Relaxed structures from a DFT study of these cases:
- Sb in place of one Ti atom 0.4 Å below the Si/Ti-terminated TiSi(210) surface; axes b < c < a
- Sb in place of one Ti atom 0.8 Å below the Si/Ti-terminated TiSi(210) surface; axes b < c < a
- Sb in place of one Ti atom 3.1 Å below the Si/Ti-terminated TiSi(210) surface; axes b < c < a
- Sb in place of one Ti atom 5.1 Å below the Si/Ti-terminated TiSi(210) surface; axes b < c < a

They can include metastable forms, forms that only their symmetry keeps from distorting, and reference structures, such as a clean host or a free molecule. Many lattices were held, and may come from another functional. Learned potentials proposed many of the starting structures, and made any amorphous part.

A slab (1 Sb, 40 Si and 39 Ti atoms), relaxed in rev-vdW-DF2 with the first 24 atoms held:
80
Lattice="10.9641 0 0 -4.5495 8.8918 0 0 0 24" pbc="T T F"
Si 2.249 3.132 5.5
Si 7.063 4.437 5.5
Si -0.026 7.578 5.5
Si 4.788 8.883 5.5
Ti 0.701 1.08 5.642
Ti 4.493 4.382 5.642
Ti -1.574 5.526 5.642
Ti 2.218 8.828 5.642
Ti 3.853 1.25 6.136
Ti 8.75 2.393 6.136
Ti 1.578 5.696 6.136
Ti 6.475 6.839 6.136
Si 6.18 2.338 6.278
Si 0.03 3.644 6.278
Si 3.905 6.785 6.278
Si -2.245 8.089 6.278
Si -0.157 1.901 7.926
Si 4.657 3.206 7.926
Si -2.432 6.347 7.926
Si 2.382 7.652 7.926
Ti 2.087 3.151 8.068
Ti 6.984 4.295 8.068
Ti -0.188 7.597 8.068
Ti 4.709 8.741 8.068
Ti 1.442 0.028 8.573
Ti 6.352 1.152 8.571
Ti -0.83 4.478 8.577
Ti 4.074 5.597 8.575
Si 3.777 1.104 8.705
Si 8.594 2.407 8.698
Si 1.496 5.562 8.699
Si 6.315 6.852 8.699
Si 2.257 1.978 10.345
Si 8.411 0.675 10.367
Si 6.134 5.123 10.365
Si -0.011 6.434 10.37
Ti -0.315 1.92 10.497
Ti 4.58 3.07 10.492
Ti -2.587 6.367 10.496
Ti 2.311 7.515 10.496
Ti 7.758 3.246 10.972
Ti 1.687 4.384 10.976
Ti 5.475 7.686 10.976
Ti -0.601 8.842 11.014
Si 6.2 1.197 11.13
Si -0.877 4.334 11.141
Si -3.16 8.769 11.14
Si 3.925 5.642 11.151
Si -0.134 0.754 12.764
Si 3.755 3.886 12.772
Si -2.411 5.214 12.758
Si 1.42 8.358 12.755
Ti 2.172 1.849 12.888
Ti 8.243 0.701 12.962
Ti 5.978 5.147 12.956
Ti -0.099 6.295 12.97
Ti 5.371 2.033 13.4
Ti -0.723 3.159 13.417
Ti 3.045 6.477 13.435
Ti -2.984 7.606 13.44
Si 7.662 3.146 13.541
Si 1.542 4.381 13.539
Si 5.372 7.582 13.538
Si 3.797 0.03 13.746
Ti -0.137 0.596 15.284
Si 1.373 2.683 15.305
Ti 3.631 3.955 15.287
Ti -2.411 5.08 15.265
Ti 1.428 8.306 15.254
Si 6.245 3.9 15.443
Si -0.905 7.189 15.433
Si 3.972 8.368 15.45
Ti 7.953 1.907 15.686
Ti 0.721 5.271 15.718
Ti 5.635 6.324 15.676
Si 5.254 1.778 15.993
Si -0.831 3.165 16.116
Si 3.016 6.302 16.124
Si -3.171 7.51 16.069
Sb 3.039 2.162 17.359

A slab (1 Sb, 40 Si and 39 Ti atoms), relaxed in rev-vdW-DF2 with the first 24 atoms held:
80
Lattice="10.9641 0 0 -4.5495 8.8918 0 0 0 24" pbc="T T F"
Si 2.249 3.132 5.5
Si 7.063 4.437 5.5
Si -0.026 7.578 5.5
Si 4.788 8.883 5.5
Ti 0.701 1.08 5.642
Ti 4.493 4.382 5.642
Ti -1.574 5.526 5.642
Ti 2.218 8.828 5.642
Ti 3.853 1.25 6.136
Ti 8.75 2.393 6.136
Ti 1.578 5.696 6.136
Ti 6.475 6.839 6.136
Si 6.18 2.338 6.278
Si 0.03 3.644 6.278
Si 3.905 6.785 6.278
Si -2.245 8.089 6.278
Si -0.157 1.901 7.926
Si 4.657 3.206 7.926
Si -2.432 6.347 7.926
Si 2.382 7.652 7.926
Ti 2.087 3.151 8.068
Ti 6.984 4.295 8.068
Ti -0.188 7.597 8.068
Ti 4.709 8.741 8.068
Ti 1.441 0.03 8.571
Ti 6.352 1.152 8.572
Ti -0.832 4.476 8.575
Ti 4.075 5.597 8.575
Si 3.775 1.106 8.701
Si 8.591 2.407 8.7
Si 1.497 5.558 8.7
Si 6.316 6.853 8.701
Si 8.411 0.675 10.37
Si 2.26 1.975 10.353
Si 6.135 5.122 10.37
Si -0.012 6.431 10.361
Ti -0.315 1.928 10.495
Ti 4.583 3.069 10.491
Ti -2.588 6.37 10.497
Ti 2.31 7.517 10.498
Ti 7.752 3.24 10.98
Ti 1.68 4.383 10.981
Ti 5.473 7.682 10.982
Ti -0.597 8.834 10.993
Si 6.198 1.193 11.136
Si -0.888 4.335 11.143
Si 3.919 5.64 11.146
Si -3.166 8.774 11.134
Si -0.146 0.762 12.752
Si 3.742 3.877 12.759
Si -2.415 5.222 12.759
Si 1.442 8.349 12.776
Ti 2.154 1.846 12.925
Ti -0.085 6.289 12.938
Ti 8.235 0.719 12.964
Ti 5.964 5.16 12.971
Ti 5.359 2.029 13.411
Ti -0.738 3.161 13.428
Ti 3.054 6.448 13.443
Ti -2.998 7.615 13.425
Si 1.525 4.364 13.546
Si 3.794 0.011 13.644
Si 7.642 3.164 13.553
Si 5.357 7.598 13.553
Ti -0.228 0.647 15.25
Ti 3.624 3.959 15.258
Ti -2.463 5.083 15.27
Si -0.97 7.118 15.269
Ti 1.336 8.321 15.311
Si 1.351 2.702 15.387
Si 3.917 8.365 15.443
Si 6.215 3.92 15.452
Ti 7.878 1.9 15.692
Ti 0.696 5.258 15.716
Ti 5.612 6.346 15.704
Si 5.109 1.837 15.966
Si -0.888 3.164 16.098
Si 2.999 6.274 16.12
Si -3.161 7.612 16.1
Sb -0.625 8.746 17.362

A slab (1 Sb, 40 Si and 39 Ti atoms), relaxed in rev-vdW-DF2 with the first 24 atoms held:
80
Lattice="10.9641 0 0 -4.5495 8.8918 0 0 0 24" pbc="T T F"
Si 2.249 3.132 5.5
Si 7.063 4.437 5.5
Si -0.026 7.578 5.5
Si 4.788 8.883 5.5
Ti 0.701 1.08 5.642
Ti 4.493 4.382 5.642
Ti -1.574 5.526 5.642
Ti 2.218 8.828 5.642
Ti 3.853 1.25 6.136
Ti 8.75 2.393 6.136
Ti 1.578 5.696 6.136
Ti 6.475 6.839 6.136
Si 6.18 2.338 6.278
Si 0.03 3.644 6.278
Si 3.905 6.785 6.278
Si -2.245 8.089 6.278
Si -0.157 1.901 7.926
Si 4.657 3.206 7.926
Si -2.432 6.347 7.926
Si 2.382 7.652 7.926
Ti 2.087 3.151 8.068
Ti 6.984 4.295 8.068
Ti -0.188 7.597 8.068
Ti 4.709 8.741 8.068
Ti 1.443 0.029 8.576
Ti 6.354 1.152 8.566
Ti -0.831 4.478 8.569
Ti 4.076 5.599 8.579
Si 3.774 1.115 8.697
Si 8.594 2.408 8.695
Si 1.497 5.556 8.695
Si 6.316 6.854 8.702
Si 8.417 0.674 10.359
Si 2.268 1.982 10.366
Si 6.135 5.12 10.363
Si -0.006 6.427 10.361
Ti -0.308 1.923 10.497
Ti 4.575 3.074 10.522
Ti -2.585 6.369 10.491
Ti 2.331 7.495 10.497
Ti 7.757 3.244 10.966
Ti 1.683 4.383 10.965
Ti 5.474 7.677 10.989
Ti -0.59 8.838 10.97
Si 6.205 1.199 11.125
Si -0.882 4.33 11.128
Si -3.159 8.773 11.141
Si 3.933 5.598 11.171
Si 1.471 8.336 12.731
Si -0.127 0.769 12.761
Si -2.397 5.225 12.756
Ti 8.252 0.716 12.944
Ti 2.211 1.829 12.935
Si 3.79 3.911 12.945
Ti -0.079 6.278 12.946
Ti 5.993 5.168 12.951
Ti 5.394 1.98 13.425
Ti -0.706 3.169 13.417
Ti 3.068 6.5 13.422
Ti -2.999 7.611 13.441
Si 7.674 3.16 13.521
Si 1.571 4.396 13.54
Si -0.728 8.807 13.543
Si 5.383 7.595 13.567
Ti 1.35 8.331 15.234
Ti -0.159 0.668 15.269
Si 6.144 3.884 15.322
Ti -2.454 5.062 15.264
Si 1.375 2.78 15.357
Si -0.958 7.173 15.429
Si 3.955 8.435 15.422
Ti 3.009 0.859 15.703
Ti 7.907 1.973 15.695
Ti 0.733 5.312 15.699
Ti 5.573 6.316 15.726
Si 5.384 1.74 16.115
Si -0.849 3.201 16.1
Si 2.974 6.417 16.088
Si -3.192 7.645 16.121
Sb 3.578 3.921 17.002

A slab (1 Sb, 40 Si and 39 Ti atoms), relaxed in rev-vdW-DF2 with the first 24 atoms held:
80
Lattice="10.9641 0 0 -4.5495 8.8918 0 0 0 24" pbc="T T F"
Si 2.249 3.132 5.5
Si 7.063 4.437 5.5
Si -0.026 7.578 5.5
Si 4.788 8.883 5.5
Ti 0.701 1.08 5.642
Ti 4.493 4.382 5.642
Ti -1.574 5.526 5.642
Ti 2.218 8.828 5.642
Ti 3.853 1.25 6.136
Ti 8.75 2.393 6.136
Ti 1.578 5.696 6.136
Ti 6.475 6.839 6.136
Si 6.18 2.338 6.278
Si 0.03 3.644 6.278
Si 3.905 6.785 6.278
Si -2.245 8.089 6.278
Si -0.157 1.901 7.926
Si 4.657 3.206 7.926
Si -2.432 6.347 7.926
Si 2.382 7.652 7.926
Ti 2.087 3.151 8.068
Ti 6.984 4.295 8.068
Ti -0.188 7.597 8.068
Ti 4.709 8.741 8.068
Ti 1.442 0.025 8.571
Ti 6.353 1.154 8.576
Ti -0.833 4.477 8.572
Ti 4.073 5.598 8.578
Si 3.777 1.109 8.698
Si 8.594 2.409 8.705
Si 1.493 5.559 8.693
Si 6.314 6.85 8.7
Si 2.26 1.974 10.337
Si 8.409 0.676 10.369
Si 6.131 5.117 10.363
Si -0.012 6.427 10.364
Ti -0.309 1.923 10.498
Ti 4.57 3.075 10.507
Ti -2.591 6.362 10.493
Ti 2.322 7.5 10.505
Ti 1.679 4.374 10.949
Ti 7.751 3.243 10.989
Ti 5.467 7.678 10.982
Ti -0.599 8.839 10.993
Si 6.195 1.203 11.146
Si -0.892 4.331 11.132
Si -3.169 8.762 11.133
Si 3.927 5.605 11.166
Si -0.138 0.766 12.757
Si -2.407 5.219 12.768
Si 1.461 8.336 12.756
Ti 2.23 1.799 12.868
Si 3.774 3.913 12.901
Ti 8.239 0.717 12.967
Ti 5.987 5.168 12.95
Ti -0.105 6.296 12.951
Ti -0.734 3.175 13.429
Ti -3 7.609 13.447
Ti 5.364 1.99 13.459
Si 1.551 4.442 13.493
Ti 3.069 6.491 13.45
Si 5.371 7.59 13.54
Si 7.653 3.158 13.561
Si -0.733 8.815 13.598
Si 1.295 2.685 15.022
Ti -0.195 0.593 15.283
Si 6.151 3.899 15.345
Ti -2.413 5.056 15.284
Ti 1.366 8.348 15.27
Si 3.921 8.392 15.444
Si -0.91 7.174 15.474
Ti 7.87 1.922 15.723
Ti 0.729 5.251 15.714
Ti 5.649 6.403 15.706
Ti 2.935 0.879 15.777
Si 5.314 1.798 16.127
Si -0.877 3.137 16.133
Si 3.056 6.287 16.095
Si -3.148 7.626 16.137
Sb 1.771 3.131 17.455

A slab (1 Sb, 40 Si and 39 Ti atoms), relaxed in rev-vdW-DF2 with the first 24 atoms held:
80
Lattice="10.9641 0 0 -4.5495 8.8918 0 0 0 24" pbc="T T F"
Si 2.249 3.132 5.5
Si 7.063 4.437 5.5
Si -0.026 7.578 5.5
Si 4.788 8.883 5.5
Ti 0.701 1.08 5.642
Ti 4.493 4.382 5.642
Ti -1.574 5.526 5.642
Ti 2.218 8.828 5.642
Ti 3.853 1.25 6.136
Ti 8.75 2.393 6.136
Ti 1.578 5.696 6.136
Ti 6.475 6.839 6.136
Si 6.18 2.338 6.278
Si 0.03 3.644 6.278
Si 3.905 6.785 6.278
Si -2.245 8.089 6.278
Si -0.157 1.901 7.926
Si 4.657 3.206 7.926
Si -2.432 6.347 7.926
Si 2.382 7.652 7.926
Ti 2.087 3.151 8.068
Ti 6.984 4.295 8.068
Ti -0.188 7.597 8.068
Ti 4.709 8.741 8.068
Ti 1.442 0.034 8.577
Ti 6.347 1.147 8.563
Ti -0.837 4.465 8.594
Ti 4.08 5.598 8.578
Si 3.767 1.115 8.684
Si 8.591 2.392 8.731
Si 1.49 5.559 8.695
Si 6.322 6.849 8.694
Si 8.435 0.676 10.439
Si 2.277 1.994 10.365
Si 6.15 5.111 10.374
Si -0.02 6.421 10.371
Ti -0.291 1.924 10.483
Ti 4.583 3.076 10.499
Ti -2.585 6.371 10.505
Ti 2.293 7.511 10.454
Ti 1.695 4.405 10.977
Ti 5.544 7.688 10.96
Ti -0.581 8.847 10.953
Si 6.189 1.205 11.125
Ti 7.757 3.228 11.067
Si 3.931 5.679 11.141
Si -3.113 8.789 11.139
Si -0.88 4.316 11.174
Si -0.093 0.779 12.733
Si 1.408 8.304 12.706
Si 3.763 3.931 12.771
Si -2.406 5.272 12.787
Ti 2.223 1.866 12.965
Ti 5.982 5.202 12.968
Ti -0.112 6.289 12.975
Ti 3.082 6.515 13.432
Ti 5.364 2.061 13.471
Ti -0.736 3.178 13.501
Si 1.543 4.397 13.546
Si 5.466 7.594 13.544
Ti -2.957 7.653 13.464
Si -0.716 8.853 13.545
Sb 8.138 0.737 13.651
Si 7.6 3.366 13.731
Ti -0.193 0.702 15.32
Ti 3.596 4.035 15.287
Ti -2.455 5.207 15.331
Ti 1.377 8.495 15.288
Si 1.327 2.803 15.46
Si -0.91 7.273 15.453
Si 6.16 4.099 15.578
Ti 2.975 0.919 15.682
Ti 0.695 5.346 15.693
Ti 5.59 6.549 15.748
Ti 7.843 2.091 15.975
Si 2.966 6.417 16.093
Si -3.151 7.73 16.131
Si 5.223 1.988 16.159
Si -0.898 3.309 16.174
Si 3.984 8.537 16.264

A slab (1 Sb, 40 Si and 39 Ti atoms), relaxed in rev-vdW-DF2 with the first 24 atoms held:
80
Lattice="10.9641 0 0 -4.5495 8.8918 0 0 0 24" pbc="T T F"
Si 2.249 3.132 5.5
Si 7.063 4.437 5.5
Si -0.026 7.578 5.5
Si 4.788 8.883 5.5
Ti 0.701 1.08 5.642
Ti 4.493 4.382 5.642
Ti -1.574 5.526 5.642
Ti 2.218 8.828 5.642
Ti 3.853 1.25 6.136
Ti 8.75 2.393 6.136
Ti 1.578 5.696 6.136
Ti 6.475 6.839 6.136
Si 6.18 2.338 6.278
Si 0.03 3.644 6.278
Si 3.905 6.785 6.278
Si -2.245 8.089 6.278
Si -0.157 1.901 7.926
Si 4.657 3.206 7.926
Si -2.432 6.347 7.926
Si 2.382 7.652 7.926
Ti 2.087 3.151 8.068
Ti 6.984 4.295 8.068
Ti -0.188 7.597 8.068
Ti 4.709 8.741 8.068
Ti 1.463 0.026 8.588
Ti 6.329 1.169 8.573
Ti -0.83 4.483 8.585
Ti 4.056 5.576 8.559
Si 3.768 1.116 8.707
Si 8.588 2.46 8.667
Si 1.488 5.556 8.71
Si 6.344 6.822 8.656
Si 8.231 0.869 10.31
Si 2.25 1.966 10.382
Si 6.107 5.078 10.353
Si -0.02 6.418 10.383
Ti -0.342 1.904 10.532
Ti 4.551 3.064 10.5
Ti -2.59 6.371 10.491
Ti 2.288 7.523 10.506
Sb 5.228 7.85 10.91
Ti 7.71 3.271 10.981
Ti 1.632 4.35 11.002
Ti -0.57 8.836 10.993
Si 6.128 1.23 11.192
Si -0.922 4.325 11.165
Si 3.848 5.554 11.175
Si -3.112 8.787 11.208
Si 3.737 3.849 12.804
Si -2.44 5.258 12.784
Si 1.502 8.314 12.796
Si -0.101 0.836 12.879
Ti 8.253 0.726 12.985
Ti 2.213 1.819 13.018
Ti 5.93 5.16 12.998
Ti -0.083 6.265 12.986
Ti 5.342 2.002 13.492
Ti -0.747 3.191 13.486
Ti 3.073 6.426 13.517
Ti -2.97 7.626 13.54
Si 7.63 3.174 13.562
Si 1.538 4.343 13.583
Si -0.704 8.792 13.579
Si 5.373 7.625 13.692
Ti 3.616 3.936 15.31
Ti -2.464 5.097 15.298
Ti 1.344 8.368 15.31
Ti -0.189 0.661 15.371
Si 1.335 2.751 15.516
Si 6.2 3.93 15.472
Si -0.943 7.184 15.488
Si 3.922 8.382 15.537
Ti 2.967 0.833 15.721
Ti 7.893 1.928 15.711
Ti 0.694 5.288 15.737
Ti 5.613 6.35 15.807
Si 5.268 1.846 16.153
Si -0.914 3.211 16.158
Si 2.983 6.291 16.188
Si -3.184 7.644 16.192
